Simulation summary

Compound & Case & Functional & Remark & Vacuum work function [eV] \\
\hline
Ti2GaN & (11-20) film, about 9 Å thick (on the ordered crystal's own axes), with Fe for the outermost Ti & HSEsol & doubtful: this k-mesh is coarse for a metal & 4.28 \\